Calculated properties

crystal & system & functional & remark & result \\
\hline
CHNH* → HCN* + H* on Mo(111) & - & optB88-vdW//rev-vdW-DF2 & not checked against measurements & reaction energy relative to isolated adsorbed species, without coadsorbate interactions -0.68 eV \\
ZnCl(a) → Zn(a) + Cl(a) dissociation step on the Ir(111) facet & - & optB88-vdW//rev-vdW-DF2 & this method puts whole depositions too far uphill & reaction energy relative to isolated adsorbed species, without coadsorbate interactions 0.28 eV \\
amorphous SiO2 & reaction Si-O + H2S → Si-SH + H-O of one molecule with one Si-O bond, at one 1.64 Å bond picked for a low transition state, with the attacked Si bonded to 4 O, and the leaving O to 2 Si at an angle of 128° to the bond & r²SCAN on r²SCAN+rVV10 geometries & the same calculation in r2SCAN+rVV10 missed its lab check on reaction energies; a learned potential made the glass & E(product) − E(empty glass) − E(free molecule) 0.52 eV \\
CH$_2$N* → CH$_2$* + N* on the Hf/N-terminated HfN(100) surface & - & optB88-vdW//rev-vdW-DF2 & not checked against measurements; the program warned about an electronic state & reaction energy relative to isolated adsorbed species, without coadsorbate interactions 0.97 eV \\
β-Si3N4(0001) with 6.0 NH2 and 6.0 NH per nm² & etch step (*N)2(*NH)Zr(NH2) + HCl(g) → (*N)2(*NH)ZrCl + NH3(g) (HCl replacing NH2; Zr in place of the reacting Si atom; the site also has a dative bond to *NH), 1.50 nm² cell & RPBE//r²SCAN+rVV10 & not checked against measurements & net energy change from isolated reactants to isolated products -1.47 eV; ΔE$_{rxn}$ from isolated reactants to adsorbed products (before desorption) -1.55 eV; E$_{des}$ of the gaseous product 0.08 eV \\
the reaction CH2C(CH)O* → CH2C(C)O* + H* on Ru(10-11) & - & r²SCAN+rVV10//rev-vdW-DF2 & not checked against measurements & reaction energy relative to isolated adsorbed species, without coadsorbate interactions -0.64 eV \\
reaction CN* → C* + N* on Si-terminated C54-TiSi2(111) & - & RPBE//rev-vdW-DF2 & not checked against measurements; the surface itself rearranges & reaction energy relative to isolated adsorbed species, without coadsorbate interactions -1.11 eV \\
bare m-HfO$_2$(-111) surface & ligand transfer O* + BF3 → O-BF2* + F*, which hands F to a top Hf atom (originally bonded to 6 O), A = 1.31 nm² per surface cell & HSE06-D3(BJ)//r²SCAN+rVV10 & not checked against measurements; the ligand ends on another atom & reaction energy from the separated reactants to the product, at the best site found -2.18 eV \\
CH$_2$OH(a) → CHOH(a) + H(a) on the Al-terminated (110) face of Al$_3$Ti & - & RPBE//rev-vdW-DF2 & not checked against measurements & reaction energy relative to isolated adsorbed species, without coadsorbate interactions 1.00 eV \\
Hf$_2$Si$_2$O$_5$N$_2$ glass & reaction Si-N + NH3 → Si-NH2 + H-N of one molecule with one Si-N bond, lowest value found among bonds of this type & r²SCAN+rVV10 & this method missed its lab check on reaction energies; a learned potential made the glass; the search is unsure in glasses with a metal & E(product) − E(empty glass) − E(free molecule) -1.48 eV \\
bare W(110) & reaction [C5H7O2]* + MoO2Cl2 → Cl* + [C5H7O2]MoO2Cl* at a full inhibitor layer of acetylacetone (enol) (bound by Hacac → C5H7O2* + ½ H2; 2.7 per nm²), 1.48 nm² cell & r²SCAN+rVV10 & not checked against measurements & ΔE$_r$ for forming the adsorbed products from the non-interacting reactants -0.21 eV \\
H-covered Ge(001)-2×1, with one Ga atom as the first atom's partner in its dimer & reaction H* + H* → H2(g) (recombinative desorption) at neighbouring atoms of two dimers in one row (Ge-H and Ge-H), no H on Ga, 2.56 nm² cell & r²SCAN+rVV10 & not checked against measurements & reaction energy with products at infinite separation 1.52 eV; energy change of reaction up to the adsorbed products 1.45 eV; desorption energy of the volatile product 0.07 eV \\
AlN(10-10), with one NH2 on each top Al and one H on each top N & reaction N-AlMe2* + H → N-AlMe(CH2)* + H2 (hydrogen abstraction by a radical; following N-H* + AlMe3 → N-AlMe2* + CH4; the grafted Al is bonded to one N and one NH2 of the surface), 0.93 nm² cell & rev-vdW-DF2//r²SCAN+rVV10 & not checked against measurements & net energy change from isolated reactants to isolated products -0.38 eV; E(adsorbed products before desorption) − E(separated reactants) -0.43 eV; energy of desorption of the volatile reaction product 0.04 eV \\
(2×1) Si(100) with H on every dimer atom, one each & etch step (*Si)2(*SiH)SiF + F2(g) → (*Si)(*SiH)SiF2 + *SiF (F2 breaking the Si-Si back bond), A = 1.18 nm² per surface cell & RPBE//r²SCAN+rVV10 & not checked against measurements & reaction energy relative to the separated reactants -6.21 eV \\
the reaction cyclo[CH2CHCHCHCHCHCHCH]* → cyclo[CCHCH2CHCHCHCHCH]* + H* on Cu(111) & - & r²SCAN+rVV10//rev-vdW-DF2 & not checked against measurements & reaction energy relative to isolated adsorbed species, without coadsorbate interactions 0.73 eV \\
dissociation of adsorbed CH$_3$CH into adsorbed CH$_3$C and an adsorbed H atom on Al-terminated γ-TiAl(110) & - & rev-vdW-DF2 & not checked against measurements & reaction energy relative to isolated adsorbed species, without coadsorbate interactions -0.39 eV \\
the reaction HCl* + O* → OH* + Cl* on Si-terminated NbSi2(10-12) & - & rev-vdW-DF2 & not checked against measurements; the surface itself rearranges & reaction energy relative to isolated adsorbed species, without coadsorbate interactions -1.01 eV \\
reaction SiICH$_2$CHCH$_2$* → CH$_2$CHCH$_2$* + SiI* on Si-terminated IrSi(011) (axes b < a < c) & - & RPBE//rev-vdW-DF2 & not checked against measurements; an adsorbate has partly split & reaction energy relative to isolated adsorbed species, without coadsorbate interactions 0.18 eV \\
C$_2$H$_2$_ad → 2 CH_ad on Si/Ti-terminated Ti$_5$Si$_3$(0001) & - & r²SCAN+rVV10//rev-vdW-DF2 & not checked against measurements; run without spin, with rev-vdW-DF2's change with spin added; the program warned about an electronic state & reaction energy relative to isolated adsorbed species, without coadsorbate interactions 0.40 eV \\
amorphous Al$_2$O$_3$ surface with an OH density of 7.2 nm⁻² & reaction O-H* + BCl3 → O-BCl2* + HCl, slab cell with a surface area of 1.11 nm² & ωB97M-V//r²SCAN+rVV10 & not checked against measurements; one patch of a glass that a learned potential made; other bonds change too; the slab has a lower form & ΔE$_r$ for forming the adsorbed products from the non-interacting reactants -1.71 eV; E(separated products) − E(separated reactants) -1.19 eV; ΔE$_{des}$ (gaseous product) 0.52 eV \\
scission of surface-bound CCN into surface-bound CN and a carbon adatom on the Al/Ir termination of IrAl(110) & - & rev-vdW-DF2 & not checked against measurements & reaction energy relative to isolated adsorbed species, without coadsorbate interactions 0.03 eV \\
reaction between adsorbed H$_2$O and one oxygen adatom to yield 2 surface-bound OH species on the Al/Ni-terminated (110) face of NiAl & - & r²SCAN+rVV10//rev-vdW-DF2 & not checked against measurements & reaction energy relative to isolated adsorbed species, without coadsorbate interactions -0.14 eV \\
CHCCHCHC(ads) → CCHCHC(ads) + CH(ads) on Al-terminated theta-CuAl$_2$(001) & - & r²SCAN+rVV10//rev-vdW-DF2 & not checked against measurements & reaction energy relative to isolated adsorbed species, without coadsorbate interactions 0.50 eV \\
the reaction CCHCHCHCCHCHC* → CHCHCHC* + CCHCHC* on Rh(111) precovered with 4.0 N per nm² & 1.01 nm² cell & optB88-vdW//rev-vdW-DF2 & not checked against measurements; the layer rearranges into a higher form than its reference, and a lower one may exist & reaction energy relative to isolated adsorbed species, without coadsorbate interactions 0.52 eV \\